{"formula": "GdZrAu2Ga2", "sg": "P-6m2", "xc": "DFT (r2SCAN)", "volumetric mass density [g/cc]": 10.92, "crystal binding energy relative to isolated atoms [eV atom⁻¹]": 4.47, "electronic DOS g(EF) [per eV per atom]": 0.42}
{"formula": "KCoO2", "sg": "P41212", "xc": "DFT (r2SCAN)", "volumetric mass density [g/cc]": 3.55, "energy relative to the most stable decomposition products [meV atom⁻¹]": 32, "crystal binding energy relative to isolated atoms [eV atom⁻¹]": 4.26, "experiment": "KCoO2 (tetragonal, P4/nmm): density 3.65 g/cm³ (powder, directly measured, not X-ray density)"}
{"formula": "YThB4", "sg": "P6/mmm", "xc": "DFT (r2SCAN)", "volumetric mass density [g/cc]": 7.84, "energy relative to the most stable decomposition products [meV atom⁻¹]": 36, "crystal binding energy relative to isolated atoms [eV atom⁻¹]": 6.36, "electronic DOS g(EF) [per eV per atom]": 0.21}
{"formula": "In4PbBi5", "sg": "R3m", "xc": "DFT (r2SCAN)", "volumetric mass density [g/cc]": 7.33, "energy relative to the most stable decomposition products [meV atom⁻¹]": 27, "crystal binding energy relative to isolated atoms [eV atom⁻¹]": 2.42, "electronic DOS g(EF) [per eV per atom]": 0.12}
{"formula": "Mg2MoO4", "sg": "Cmmm", "xc": "r2SCAN+U", "volumetric mass density [g/cc]": 4.37}
{"formula": "Ti4TaMn2Si", "sg": "I4/mcm", "xc": "DFT (r2SCAN)", "volumetric mass density [g/cc]": 6.71, "energy relative to the most stable decomposition products [meV atom⁻¹]": 101, "crystal binding energy relative to isolated atoms [eV atom⁻¹]": 4.96, "electronic DOS g(EF) [per eV per atom]": 0.86}
{"formula": "LaNb2VO6", "sg": "P1", "xc": "DFT (r2SCAN)", "volumetric mass density [g/cc]": 5.98, "crystal binding energy relative to isolated atoms [eV atom⁻¹]": 6.78}
{"formula": "Ca2Lu3P4", "sg": "R-3m", "xc": "r2SCAN+rVV10", "volumetric mass density [g/cc]": 5.44, "energy relative to the most stable decomposition products [meV atom⁻¹]": 68, "crystal binding energy relative to isolated atoms [eV atom⁻¹]": 5.12, "electronic DOS g(EF) [per eV per atom]": 0.21}
{"formula": "bunsenite (NiO)", "xc": "DFT-PBE", "volumetric mass density [g/cc]": 6.73, "crystal binding energy relative to isolated atoms [eV atom⁻¹]": 4.57, "experiment": "density 6.67 g/cm³ (cubic, 298 K), cohesive energy 915 kJ/mol (heats of formation)"}
{"formula": "LiBeH3", "sg": "R-3c", "xc": "DFT (r2SCAN)", "volumetric mass density [g/cc]": 1.01, "energy relative to the most stable decomposition products [meV atom⁻¹]": 121, "crystal binding energy relative to isolated atoms [eV atom⁻¹]": 2.63}
{"formula": "RbZnScF6", "sg": "P42/mmc", "case": "spin-paired calculation", "xc": "DFT (r2SCAN)", "volumetric mass density [g/cc]": 3.79, "crystal binding energy relative to isolated atoms [eV atom⁻¹]": 4.71}
{"formula": "FeCoGaSi", "sg": "F-43m", "xc": "DFT (r2SCAN)", "volumetric mass density [g/cc]": 8.02, "energy relative to the most stable decomposition products [meV atom⁻¹]": 138, "crystal binding energy relative to isolated atoms [eV atom⁻¹]": 4.39, "electronic DOS g(EF) [per eV per atom]": 0.21}
{"formula": "TlAgS", "sg": "P213", "xc": "r2SCAN+rVV10", "volumetric mass density [g/cc]": 7.75, "crystal binding energy relative to isolated atoms [eV atom⁻¹]": 3.11}
{"formula": "YbBiO4", "sg": "P2/c", "xc": "DFT (r2SCAN)", "volumetric mass density [g/cc]": 9.73, "energy relative to the most stable decomposition products [meV atom⁻¹]": -21, "crystal binding energy relative to isolated atoms [eV atom⁻¹]": 4.63}
{"formula": "LaGd2FeC", "sg": "Pnma", "xc": "DFT-PBE", "volumetric mass density [g/cc]": 7.77, "energy relative to the most stable decomposition products [meV atom⁻¹]": 226, "crystal binding energy relative to isolated atoms [eV atom⁻¹]": 4.81, "electronic DOS g(EF) [per eV per atom]": 1.07}
{"formula": "Ba2SrI6", "sg": "P-62m", "xc": "r2SCAN+rVV10", "volumetric mass density [g/cc]": 5.21, "energy relative to the most stable decomposition products [meV atom⁻¹]": -2, "crystal binding energy relative to isolated atoms [eV atom⁻¹]": 3.73}
{"formula": "VWP2", "sg": "P63/mmc", "xc": "DFT (r2SCAN)", "volumetric mass density [g/cc]": 8.89, "energy relative to the most stable decomposition products [meV atom⁻¹]": -34, "crystal binding energy relative to isolated atoms [eV atom⁻¹]": 5.56, "electronic DOS g(EF) [per eV per atom]": 0.56}
{"formula": "Si2(CN2)N2", "sg": "C2", "xc": "r2SCAN+rVV10", "volumetric mass density [g/cc]": 2.32, "crystal binding energy relative to isolated atoms [eV atom⁻¹]": 6.03}
{"formula": "MnNiRuSb", "sg": "F-43m", "xc": "DFT (r2SCAN)", "volumetric mass density [g/cc]": 9.57, "energy relative to the most stable decomposition products [meV atom⁻¹]": 156, "crystal binding energy relative to isolated atoms [eV atom⁻¹]": 4.31, "electronic DOS g(EF) [per eV per atom]": 0.93}
{"formula": "RbEuBr3", "sg": "Pnma", "xc": "DFT (r2SCAN)", "volumetric mass density [g/cc]": 4.15, "energy relative to the most stable decomposition products [meV atom⁻¹]": 10, "crystal binding energy relative to isolated atoms [eV atom⁻¹]": 3.59}
{"formula": "YCd2", "sg": "P4/nmm", "xc": "DFT (r2SCAN)", "volumetric mass density [g/cc]": 7.31, "crystal binding energy relative to isolated atoms [eV atom⁻¹]": 2.43, "electronic DOS g(EF) [per eV per atom]": 0.33}
{"formula": "U2Ir3Zn14", "sg": "R-3m", "xc": "DFT-PBE", "volumetric mass density [g/cc]": 10.62, "energy relative to the most stable decomposition products [meV atom⁻¹]": 61, "crystal binding energy relative to isolated atoms [eV atom⁻¹]": 2.77, "electronic DOS g(EF) [per eV per atom]": 0.91}
{"formula": "LaCo3H", "sg": "R3m", "xc": "DFT (r2SCAN)", "volumetric mass density [g/cc]": 7.01, "crystal binding energy relative to isolated atoms [eV atom⁻¹]": 4.22, "electronic DOS g(EF) [per eV per atom]": 0.692}
{"formula": "Pb2P2O7", "sg": "C2/m", "xc": "DFT-PBE", "volumetric mass density [g/cc]": 5.66, "energy relative to the most stable decomposition products [meV atom⁻¹]": 45, "crystal binding energy relative to isolated atoms [eV atom⁻¹]": 5.07, "experiment": "Pb2P2O7 (P-1): density 6.52 g/cm³"}